Calculated properties

Crystal, Symmetry, Case, Method, Remark, Result
Ga-substituted polar orthorhombic Hf0.25Zr0.75O2 with Ga on 6.25% of cation sites and 1.56% of the O sites vacant to compensate it, -, "zero stress, single Zr23Hf7Ga2O63 SQS cell, homogeneous polarization switching with polar and spacer layers interchanged", HSE06 on r2SCAN+rVV10 geometries, not checked against measurements, ferroelectric switching barrier 32.9 meV per formula unit
amorphous-phase Al3O3N, -, "reaction Al-O + H2 → Al-H + H-O of one molecule with one Al-O bond, one typical site, r(Al–O) = 1.84 Å, CN of attacked Al = 3 O + 1 N, CN of leaving O = 3 Al, θ(Al–O–Al) = 112°, 141° from the reacting bond", r2SCAN+rVV10, this method missed its lab check on reaction energies; a learned potential made the glass; other bonds change too; the search is unsure in glasses with a metal; the molecule falls apart with no barrier, G(products) − G(reactants) at 25 °C with each gas at 1 bar 2.50 eV; G(products) − G(reactants) at 400 °C with each gas at 1 bar 3.02 eV; G(products) − G(reactants) at 900 °C with each gas at 1 bar 3.73 eV
SiH2I adsorbed on Si-terminated tetragonal WSi2(112) precovered with 12.9 O per nm², -, 1.24 nm² cell, rev-vdW-DF2, the surface itself rearranges; may include a further rebuilding of the surface, "d_min(Si_ads-Si_surf) 2.38 Å; d_min(I–Si), adsorbate I to surface Si 2.82 Å; r(Si–H) within the adsorbate 1.49 Å; r(Si–I) within the adsorbate 2.53 Å"
"In-Ga-Zn oxide (amorphous, 1:1:4 metal atomic ratio)", -, "O atom (neighbours Zn at 1.96 Å (which has 4 O), In at 2.09 Å (4 O), In at 2.12 Å (4 O), Zn at 2.45 Å (4 O); 2.56 Å from the defect) at an O vacancy holding one H (charge +1; as H on metal; the missing O was bonded to 1 In, 1 Ga and 2 Zn; nearest metals Ga at 1.8 Å, Zn at 2.0 Å, In at 2.5 Å, Zn at 2.6 Å and Ga at 3.2 Å)", HSE06 on r2SCAN geometries, such values missed their lab check; a learned potential made the glass, ¹⁷O quadrupolar coupling constant C_Q -3.64 MHz; quadrupolar asymmetry parameter ηQ 0.71
WC, P-6m2, "freestanding 1.28-nm-thick (0001)-oriented thin film, conduction along [1-100] at 300 K, ordered array of 6.8 hydrogen adatoms per nm² on the upper face of 9 atomic layers ending in tungsten on both sides", PBEsol + non-self-consistent spin-orbit coupling on rescaled r2SCAN geometries, not checked against measurements, ballistic conductance per unit width 7.25 G₀/nm; ballistic conductance per unit area 0.442 ×10¹⁵ S/m²; specific ballistic conductance (G/A) divided by its bulk value 1.48; conductivity relative to bulk at the same constant relaxation time 1.25; ballistic conductance relative to the clean film along the same crystal direction 1.03
a regular Si-Si bond near the interface of SiO2 on Si0.75Ge0.25(001) strained to Si, -, "1.6 Å into the Si0.75Ge0.25 from interface 1, total charge 0, reaction: Si-Si + H2S → Si-SH + H-Si", r2SCAN+rVV10, "one path at one site in one model; an end point may not be fully relaxed; more than one step, with one saddle converged; the products have a lower arrangement; not checked against measurements", "Ea,rev 0.98 eV"
α-Al2O3(0001) hydroxylated to 15.3 bridging OH/nm², -, "reaction O-H* + TiF4 → O-TiF3* + HF (first ligand exchange), 1.37 nm² supercell", rev-vdW-DF2//r2SCAN+rVV10, not checked against measurements, "ΔE_ads of the pre-reaction complex (negative when bound) -0.94 eV; E(separated products) − E(separated reactants) -0.74 eV; net energy change for adsorption plus surface reaction, starting from separated reactants and excluding product desorption -1.53 eV; ΔE for desorption of the volatile product 0.79 eV"
trigonally bonded (sp²) a-BN, -, "reaction B-N + HBr → B-Br + H-N of one molecule with one B-N bond, for cleavage of one 1.45 Å bond selected for a low transition-state energy, where the attacked B has 3 N neighbors and the departing N has 3 B neighbors, with angles of 112° and 115° to the bond at that N", r2SCAN on r2SCAN+rVV10 geometries, the same calculation in r2SCAN+rVV10 missed its lab check on reaction energies; the glass is a bond-switching model; the molecule splits at another bond first; the attacked bond doesn't fully break, energy of the product minus that of the free molecule plus the empty glass -0.55 eV
pristine iridium (111) substrate, -, "C atom (in C5H4; bonded to 2 C, and to 2 Ir of the surface) of the adsorbed product of the step C5H5* → C5H4* + H* (earlier: Cp is adsorbed alone), surface coverage 0.98 nm⁻²", PBEsol ΔSCF on r2SCAN+rVV10 geometries, not checked against measurements; the product may have lower forms, "core-level C 1s binding-energy shift (relative to C bonded to H and 2 C in gaseous CpH, C-C 1.35 to 1.46 Å, after adding the adsorbate-free surface's work function) -0.46 eV"
ordered Hf0.5Zr0.5O2, Pc, "tungsten atom occupying a hafnium lattice site complexed with an yttrium atom occupying a zirconium lattice site, polar orthorhombic phase, Hf and Zr in alternate (001) planes, charge -1, spin 1, about C1 symmetry, nucleus: W with 7 O at 1.96 to 2.28 Å, part of the defect and with the most spin", HSE, "transition-metal guests' couplings missed their lab check; the orbital term is left out, and may be large; the isotropic part lacks core polarization; in a test radical the isotropic part was over 25% off the all-electron value", ¹⁸³W anisotropic HFCC (A∥ − A_iso)/2 9.71 MHz
isolated TiO2(101) slab of 6 cation layers cleaved from bulk anatase (I41/amd), -, "1 Ge_Ti in a bare 2×1 cell of 39 Å², dopants in the first cation layer", LDA on r2SCAN+rVV10 geometries, not checked against measurements, solution energy (taking up rutile GeO2 and giving off rutile TiO2) 0.451 eV per Ge; ΔE_vac(doped) − ΔE_vac(undoped) with ΔE_vac taken as dopant-side face minus far face 0.10 eV
"Si(100)-(2×1):H,OH with one of each on every dimer and all OH along the same edge of the row", -, "B atom (bonded to 3 C, and to O of the surface) of intact adsorbed BMe3, surface coverage 0.85 nm⁻²", HSE06 ΔSCF on r2SCAN+rVV10 geometries, "its lab check passed, but had no case like this; the surface is metastable, as it has a lower form", "B 1s binding energy (referenced to the vacuum level of the adsorbate-free surface, calibrated to one measured line) 193.38 eV"
Ta2AlC, P6_3/mmc, "rhodium diffusion by exchange with a vacancy, Al-site substitutional–vacancy pair, vacancy also on the Al site", PBEsol on r2SCAN geometries, not checked against measurements; activation energies built on it missed their lab check, "barrier to migration parallel to the (001) plane 0.78 eV; peak energy of the highest impurity–vacancy exchange step, measured from the most strongly bound impurity–vacancy pair 0.78 eV"
amorphous In-Ga-Zn oxide (In:Ga:Zn = 3:1:1), -, "In atom (neighbours O at 2.10, 2.15, 2.16, 2.20, 2.25 and 2.32 Å; nearest metal In at 3.14 Å; 4.61 Å from the defect) at an O vacancy holding one H (charge 0; as H on metal; the missing O was bonded to 1 In and 3 Zn; nearest metals Zn at 2.0 Å, Zn at 2.0 Å, In at 2.2 Å, Zn at 2.8 Å and In at 3.0 Å)", HSE06 on r2SCAN geometries, not checked against measurements; a learned potential made the glass; it may ionize in a larger cell; this method's Ga and In couplings were 30 to 70% too small in two measured radicals; the isotropic part lacks core polarization; this form is never the stable one in HSE06, A_iso(¹¹⁵In) 79.0 MHz; principal hyperfine parameter Aii of ¹¹⁵In (smallest in magnitude) 74.0 MHz; intermediate-magnitude principal value of the ¹¹⁵In hyperfine tensor 75.0 MHz; ¹¹⁵In hyperfine interaction along the principal axis of strongest coupling 87.0 MHz
the reactant complex of the gas-phase protolysis TaCl5 + CH3CH2OH → Ta(CH3CH2O)Cl4 + HCl, -, singlet, PW6B95-D3(BJ)//ωB97X-D3(BJ), not checked against measurements, 298 K enthalpy referenced to the isolated reactants -88.1 kJ mol⁻¹
antiferrodistortive SrTiO3, -, "aluminum atom occupying a titanium lattice site complexed with a magnesium atom occupying a titanium lattice site, charge -1, atom: O with 1 O at 1.54 Å, 1 Al at 1.87 Å and 2 Sr at 2.45 to 2.46 Å, 1.9 Å from the defect", PBEsol ΔSCF on r2SCAN geometries, "such values missed their lab check; less sure, as charge may have moved towards the hole", O 1s core-level shift relative to the same site in the perfect crystal 2.27 eV; O 1s core-level binding energy shift relative to the average over O sites in the perfect crystal 2.28 eV
Sc-substituted polar orthorhombic HfO2 with Sc on 6.25% of cation sites and 1.56% of the O sites vacant to compensate it, -, "ε = -2% (biaxial), (111) film, Hf30Sc2O63 SQS supercell, uniform P reversal along the tetragonal-mediated path", HSE06 on r2SCAN+rVV10 geometries, "the tetragonal structure is no minimum here, so the path may pass by others", theoretical band gap (at the transition state) 5.5 eV
amorphous gallium-zinc oxide (1:1 Ga:Zn), -, "O atom (neighbours Ga at 1.84 Å (which has 4 O), Zn at 1.92 Å (4 O), Zn at 2.01 Å (4 O)), defect-free, melt-quenched sample 6, broadened by 1 eV, energy scale aligned to the experimental peak of ZnO", LAK with a full core hole on r2SCAN geometries, not checked against measurements; a learned potential made the glass, "O K-edge XANES peak height (absolute cross section, peak 1 of 2) 0.83 Mb; maximum cross-section σ_max of O K-edge absorption peak 2 of 2 1.08 Mb"
"(NH2 + H)/GaN(10-10) (1 NH2 per top Ga site, 1 H per top N site)", -, "etch step *Ga + *NH + HF(g) + H2O(g) → *Ga-F + *NH-H + H2O(g) (HF splitting its H-F bond over Ga and NH, with H2O as the proton's relay), 0.99 nm² surface cell", rev-vdW-DF2//r2SCAN+rVV10, not checked against measurements; a better way to the gas may need less, energy required to desorb the volatile reaction product 0.84 eV
BiSbTe3, P2/m, "Ru on Sb's site, an ordered alloy", DD-RSH-CAM, this method missed its lab check, max. stable charge state q 0.00 e; lower limit of the stable charge states -1 e
a free-standing (001) film of 6 cation layers cut from monoclinic (P21/c) ZrO2, -, "2×1 cell, bare, doped with 2 Lu for Zr and 1 O vacancy per 54 Å² cell, dopants in the outermost cation layer", r2SCAN+rVV10, not checked against measurements, avg. effective CN of Lu 4.55; average bond length d_avg at the Lu site 2.144 Å; average Bader charge on the lutetium atoms 2.08 e; closest Lu···Lu contact distance 4.12 Å; separation of the closest Lu–V_O pair 2.41 Å; mean bond-vector change far from the dopant atoms 0.06 Å
clean Cu2O(111) slab, -, "C atom (in C13H17HfO; bonded to 3 C and Hf; one of 2 alike) of reacted Hf(MeCp)2Me(OMe) (split into C13H17HfO (on O) and CH3 (on Cu)), surface coverage 0.81 nm⁻²", r2SCAN ΔSCF on r2SCAN+rVV10 geometries, "not checked against measurements; another termination may be more stable; the surface is metastable, as it has a lower form; includes a rearrangement of the slab; other products may be lower; less sure, as electrons probably drifted into a level that the hole pulls down", core-level C 1s binding-energy shift (relative to C bonded to 3 C and Hf in gaseous Hf(MeCp)2Me(OMe)) 0.07 eV; final-state (screening) part of the C 1s shift (relative to C bonded to 3 C and Hf in gaseous Hf(MeCp)2Me(OMe)) -1.26 eV
reaction of SiH2I2 with CH3CH2OH to form SiHI2OCH2CH3 and H2 in the gas phase, -, -, ωB97X-D3(BJ), -, newly formed Si–O bond distance in product 1 1.62 Å; Mayer bond order between the newly bonded Si and O atoms in the first product 1.28; Hirshfeld charge q(Si) in the first product 0.32 e; newly formed H–H bond length in the second product 0.76 Å; MBO of the newly formed H–H bond in the second product 1.00
Nb in place of one Rh atom 4.0 Å below the Rh(110) surface, -, -, rev-vdW-DF2, -, Nb height above the topmost atoms of the clean surface -3.89 Å; off-centre displacement of the niobium atom 0.06 Å; nearest Nb–Rh separation 2.67 Å; Bader charge on Nb 1.41 e; greatest distance moved by a host atom 0.09 Å
vacuum-separated ZrO2 (100) slab containing 3 cation planes and constructed from the non-centrosymmetric orthorhombic structure (space group Pca2_1), -, "polar c axis, bare surfaces", r2SCAN+rVV10, not checked against measurements; it may have no barrier to the lower form; only metastable, cation layer 1 effective coordination number (layers numbered from the higher-vacuum-level side) 4.8; cation layer 2 effective coordination number (layers numbered from the higher-vacuum-level side) 6.4; cation layer 3 effective coordination number (layers numbered from the higher-vacuum-level side) 4.8
"In-Ga-Zn oxide (amorphous, 4:1:1 metal atomic ratio)", -, "O atom (bonded to 4 In at 2.07 to 2.41 Å), quenched, defect-free, sample ID 7", HSE06 on r2SCAN geometries, such values missed their lab check; a learned potential made the glass, ¹⁷O quadrupolar coupling constant C_Q 2.74 MHz
bare rutile TiO2(110), -, "N atom (in C6H18HfN3; bonded to 2 C and Hf, and to Ti of the surface; one of 2 alike) of reacted Hf(NMe2)4 (split into C6H18HfN3 (on O and Ti) and C2H6N (on Ti)), coverage 0.87 per nm²", HSE06 ΔSCF on r2SCAN+rVV10 geometries, "its lab check passed, but had no case like this; other products may be lower", "N 1s binding energy (referenced to the vacuum level of the adsorbate-free surface, calibrated to one measured line) 404.04 eV"
ferroelectric LiNbO3, -, vanadium atom occupying a niobium lattice site, DD-RSH-CAM, -, V–O nearest-neighbour bond length for charge -3 1.96 Å; vanadium displacement from the lattice site in the -3 charge state 0.08 Å
"In-Ga-Zn oxide (amorphous, 2:3:1 metal atomic ratio)", -, "O atom (bonded to 1 In and 2 Ga; 2.55 Å from the defect) at interstitial H (charge -1; as a hydroxyl; nearest metals Ga at 2.1 Å, Ga at 2.3 Å, In at 2.4 Å, Zn at 2.7 Å and Zn at 3.2 Å)", LAK on r2SCAN geometries, "such values missed their lab check; a learned potential made the glass; the structure isn't a minimum in HSE06; metals trap two of the electrons, and in HSE06 such forms are almost never as stable as charge +1", ¹⁷O quadrupolar coupling constant C_Q 5.73 MHz
pristine ruthenium (0001) surface, -, "one impact of a neutral 25 eV H atom, normal impact, in-plane distance from the aim point 0.77 Å for outermost-layer Ru and 1.30 Å for Ru at depth 2.0 Å, sample at 0 K, depths referenced to the topmost host atom, negative outward", r2SCAN molecular dynamics, "one trajectory, not a mean; leaves out the loss to the electrons, which may be larger", distance from the impinging particle to its closest neighbor after 13.5 fs of simulation time 2.67 Å
H interstitial near the SiO2/Si(001) interface (model 2), -, "1.2 Å into the Si from interface 1, bonded to 2 Si at charge +1, bonded to 1 O at charge -1", HSE, "one site in one model; the H stays a proton, with its electrons on the stack's own atoms", "total spin moment in charge state -1 0.00 Bohr magnetons; shortest interatomic distance from the H atom to a bonded neighbour, O, charge state -1 0.994 Å; intrinsic atomic orbital (IAO) partial charge of H in charge state -1 0.33 e"
gaseous BBr3(py), -, name: tribromo(pyridine)boron, binary-encounter-Bethe (BEB) theory on G0W0 levels//ωB97X-D3(BJ), not checked against measurements, total ionisation cross section σ_ion for 70 eV electrons 28.3 Å²; total ionisation cross section σ_ion for 100 eV electrons 26.8 Å²; total ionisation cross section σ_ion for 200 eV electrons 20.5 Å²; total ionisation cross section σ_ion for 500 eV electrons 11.7 Å²; total ionisation cross section σ_ion for 1000 eV electrons 7.00 Å²